- B2 CoGa: DFT (PBEsol) density of states within about 0.2 eV of the Fermi level 0.596 states/eV per atom, mean Fermi velocity 2.785 10⁵ m/s, shear modulus (Hill average) 74.89 GPa, Young's modulus (Hill average) 199.9 GPa, elastic constant C11 248.6 GPa, elastic constant C12 177.8 GPa
- ZrNbMoC₂ (R3m, no. 160): DFT (PBE) density of states within about 0.2 eV of the Fermi level 0.298 states/eV per atom
- rock-salt cadmium oxide: TPSS (remark: doubtful) density of states within about 0.2 eV of the Fermi level 0.033 states/eV per atom
- HfZr₂CN₂ (P3̄m1, no. 164): PW91 density of states within about 0.2 eV of the Fermi level 0.290 states/eV per atom